Computed values

## SrAg2SnS4 [I222]
HSE06 with spin-orbit coupling results
excess of the least direct gap over the band gap by HSE06 with spin-orbit coupling: 0.74 eV
narrowing of HSE06's band gap by spin-orbit coupling: 0.00 eV

## silver indium sulfide [Pna21, No. 33]
HSE06 with spin-orbit coupling results
excess of the least direct gap over the band gap by HSE06 with spin-orbit coupling: 0.00 eV
narrowing of HSE06's band gap by spin-orbit coupling: 0.01 eV